First-principles data

Crystal, Space group, Case, measured, Functional, Remark, Result
InAl3NSb3, R3m, -, -, mBEEF, -, cell volume per atom 24 Å^3/atom
ordered AlAs0.2Sb0.8, I-4, at 1 GPa, -, PBEsol, -, cell volume per atom 27 Å^3/atom
Co2InGe2, P-3m1, -, -, HSE06, -, softest optical mode frequency at q = 0 (negative if unstable) 86.77 cm^-1
NbSi, Pnma, -, -, HSE06, -, cell volume per atom 15 Å^3/atom
LiGaC, F-43m, -, -, HSE06, -, calculated lowest direct bandgap 2.839 eV
InSe, C2/m, -, "InSe (phase not stated): formation enthalpy -118 kJ/mol, or -0.6115 eV/atom (298.15 K)", LDA, -, enthalpy of formation -0.5 eV per atom
GeSn2SiO8, Cmm2, on the lattice of HfSn2SiO8, -, rSCAN, -, calculated lowest direct bandgap 1.343 eV
Hf2SnS2Se4, P3m1, -, -, TASK, -, calculated energy gap 1.2 eV
Cr2Mn, Cmcm, -1.6% biaxial strain in the (010) plane, -, r²SCAN, -, softest optical mode frequency at q = 0 (negative if unstable) 151.7 cm^-1
AlGeP, P3m1, -, -, r²SCAN, -, calculated lowest direct bandgap 1.424 eV
CaScZn4, F-43m, -, -, TPSS, -, DOS near E_F (about ±0.2 eV) 0.501 states/eV per atom
Mn3Ru, Pm-3m, -, -, PBEsol, doubtful, enthalpy of formation 0.1 eV per atom
ZrVAs2, P63mc, on the lattice of ZrTiAs2, -, PBEsol+SOC, -, magnetic moment 0.4 μ_B/atom
ordered InP0.6As0.4, I-4m2, -, -, PBEsol, -, enthalpy of formation -0.2 eV per atom
Hg2Zn2Se3Te, C2, -, -, PBEsol, -, bulk modulus K 54 GPa
CsNaCdTe2, I-4m2, -, -, PBEsol+D3, -, calculated lowest direct bandgap 1.179 eV
PbSnS2, Amm2, -, -, vdW-DF-C09, -, cell volume per atom 25 Å^3/atom
ZrNbRu, I4mm, -, -, PET-MAD-S 1.6 (machine-learned potential), -, softest optical mode frequency at q = 0 (negative if unstable) 161.4 cm^-1
ordered Cd0.5Zn0.5Te, R3m, +6.75% shear strain between [1-100] and [0001], -, PBEsol, -, calculated energy gap 0.6 eV
Sc3Co, P63/mmc, -, -, r²SCAN, -, cell volume per atom 19 Å^3/atom
Ba4H4At3I, I4mm, -, -, optB88-vdW, without LO-TO splitting, highest-frequency Γ mode without LO–TO splitting 837 cm^-1
ZrPt2S2Te4, P3m1, at 1 GPa, -, r²SCAN+rVV10, without LO-TO splitting, highest-frequency Γ mode without LO–TO splitting 301 cm^-1
Al4PBiSb2, R3m, -, -, r²SCAN, -, cell volume per atom 28 Å^3/atom
Y4O4I3Br, Cm, -, -, HSE06+D3(BJ), -, calculated energy gap 4.1 eV